single-layer In2O3 with an α-In2Se3-type structure (in a form that is polar, but stacked as AbBaC, on its own relaxed lattice) was studied in DFT-LDA (remark: not checked against measurements), where its energy measured from that of the polar configuration equals -0.87 meV per 5-atom cell.
Within r²SCAN+rVV10, Al2SeTe2 quintuple layer of α-In2Se3 type (Te-Al-Se-Al-Te from the top) (in a form with both metals fourfold, on the polar form's lattice) (remark: not checked against measurements) is found to have an energy measured from that of the polar configuration of 114.87 meV per 5-atom cell.
Ga2SSe2 quintuple layer of α-In2Se3 type (Se-Ga-S-Ga-Se from the top) (in a form that is polar, but stacked as AbBaC, on its own relaxed lattice) was studied in DFT (r2SCAN) (remark: not checked against measurements), where its energy measured from that of the polar configuration equals 11.51 meV per 5-atom cell.
Within DFT-LDA, an α-In2Se3-type monolayer of In2Se2Te (Se-In-Se-In-Te from the bottom) (the polar form is the one with its fourfold metal below, in a form with sixfold metals and the middle anion centred (AbCaB), on its own relaxed lattice) (remark: not checked against measurements; rough, as the gap is nearly or fully closed; the gap closes away from the polar form, so it's sensitive to the k-mesh) is found to have an energy measured from that of the polar configuration of 24.07 meV per 5-atom cell.
1L In2S2Se (α-In2Se3 prototype, bottom→top S-In-S-In-Se) (reversed form (fourfold metal on top), relaxed cell, vs. polar form with fourfold metal at bottom) was studied in DFT-LDA (remark: not checked against measurements), where its energy measured from that of the polar configuration equals -1.12 meV per 5-atom cell.
a one-layer GaInSe2Te sheet isostructural with α-In2Se3, atomic layers Se-Ga-Te-In-Se counted from the bottom (AbBaC-stacked and polar, strained to the lattice of the polar form, which has its tetrahedral metal below) was studied in DFT-LDA (remark: not checked against measurements; rough, as the gap is nearly or fully closed; the gap closes away from the polar form, so it's sensitive to the k-mesh), where its energy measured from that of the polar configuration equals 1.08 meV per 5-atom cell.
Within DFT-LDA, Ga2S2Se quintuple layer of α-In2Se3 type (S-Ga-Se-Ga-S from the top) (in a form with sixfold metals and the middle anion off-centre, on its own relaxed lattice) (remark: not checked against measurements; the gap closes away from the polar form, so it's sensitive to the k-mesh) is found to have an energy measured from that of the polar configuration of 47.55 meV per 5-atom cell.